Lu2YSiC (space group Cmcm), interstitial He atom (He_i) by r²SCAN -> change in the cell's net magnetic moment due to a single helium interstitial -0.32 μB
NiSeS (space group Imma) by r²SCAN -> modulus of rigidity (G) 25 GPa, elastic modulus 66 GPa
Bi4TiS8 (space group F-43m) by r²SCAN -> bulk modulus K 37 GPa
ordered Hg0.8Cd0.2Te0.2S0.8 (space group I-4) by r2SCAN+rVV10 -> volume 27.1 Å^3/atom
Gd7HfV7SiO32 (space group Fmm2), (100) surface by r²SCAN (remark: perhaps lowered by a distortion) -> surface energy σ 1.62 J/m²
Ti9Si2C8 (space group P63/mmc) by r²SCAN -> calculated density 4.58 g cm⁻³, ΔE vs. competing phases 31 meV atom⁻¹, energy of cohesion 6.80 eV atom⁻¹, N(E_F) 0.23 per eV per atom
Ba3Nb2VO9 (space group P-3m1), (01-12) surface, slab: large by the study of adsorption in HSE06 (starting from r2SCAN's structures) -> ΔE_ads(CO) at the HSE06 level -0.86 eV
HfCu4Si2 (space group P42/mnm) by r²SCAN -> bulk modulus K 162 GPa